Calculated properties

Crystal; Symmetry; Functional; Result
HgZnS2O8; Pm; SevenNet-l3i5 (machine-learned potential); Γ-point frequency of the computational cell's topmost phonon branch 1099 1/cm
InGa2AlP2As2; Pm; DFT (PBE); "Γ-point frequency of the computational cell's topmost phonon branch 385.0 1/cm; E_mix (ref. Ga3AlP2As2 and In3AlP2As2, both Pm) 20.75 meV per atom"
alpha-quartz GeO2; P3221; DFT (PBE); Γ-point frequency of the computational cell's topmost phonon branch 886.2 1/cm
Cd4S3Se; Amm2, #38; PBE+D3; Γ-point frequency of the computational cell's topmost phonon branch 284.1 1/cm
Ba3SrZr2O8; Amm2, #38; SevenNet-0 (machine-learned potential); "Γ-point frequency of the computational cell's topmost phonon branch 773.3 1/cm; E_mix (ref. Sr2ZrO4 and Ba2ZrO4, both I4/mmm) 8.218 meV per atom"
IrCuAl4; I422, #97; PET-MAD-S 1.6 (machine-learned potential); Γ-point frequency of the computational cell's topmost phonon branch 354.2 1/cm
SnPb3SSe2Te; Pmmm, #47; DFT (LDA); Γ-point frequency of the computational cell's topmost phonon branch 182.6 1/cm
Cs2PbGeI4Br2; I4/mmm, #139; PET-OMat-S (machine-learned potential); Γ-point frequency of the computational cell's topmost phonon branch 139.2 1/cm